According to DFT (r2SCAN), Cl at a vacancy trap on the O sublattice of tetragonal IrO2 (space group P4_2/mnm) (Cl next to 3 Ir and 5 O) has a lowest of the three local vibrational mode energies of Cl (host atoms fixed) of 21 meV, a Cl LVM energy (middle of 3 modes, fixed host) of 56 meV and a highest vibrational mode energy ħω of Cl (host atoms fixed) of 69 meV.